First-principles data

Sr2Ba2IrRhO8 (Amm2) was studied in GGA-PBEsol, where its average distance from Ir to its 6 nearest neighbors equals 1.996 angstrom.